DFT results

Compound  Case  Method  Result
second intermediate in the aqueous cleavage of the Si-H bond of Si(SiH3)2(OH)-H (a cluster model of silicon) by water (helped by NH3)  3 further explicit waters, etchant at 1 mol/L, associative path; at this point: with the bond broken and a new group on the center  ωB97M-V/SMD//B3LYP-D4  q_IAO(central Si) 1.05 e; intrinsic atomic orbital (IAO) charge of the departing hydrogen -0.55 e
fourth transition state (TS4) of F⁻ attack on the Si-Ge bond of the SiGe model cluster SiH2(GeH3)-GeH3 in water  1 further explicit water, etchant at 1 mol/L, associative path; at this point: H transfer  ωB97M-V/SMD//B3LYP-D4  q_IAO(central Si) 0.96 e; intrinsic atomic orbital (IAO) charge of the departing germanium -0.12 e
fourth transition state in the aqueous cleavage of the Si-Si bond of SiF3-SiH(SiH3)2 (a cluster model of silicon) by F⁻  3 further explicit waters, etchant at 1 mol/L, associative path; at this point: 2 H transfers  ωB97M-V/SMD//B3LYP-D4  q_IAO(central Si) 2.07 e; intrinsic atomic orbital (IAO) charge of the departing silicon -0.41 e
second intermediate in the aqueous cleavage of the Si-Si bond of SiH(SiH3)(OH)-SiH3 (a cluster model of silicon) by OH⁻ with N(CH3)4⁺  3 further explicit waters, etchant at 1 mol/L, its parts already together, associative path; at this point: with the bond broken and a new group on the center  ωB97M-V/SMD//B3LYP-D4  q_IAO(central Si) 1.21 e; intrinsic atomic orbital (IAO) charge of the departing silicon -0.27 e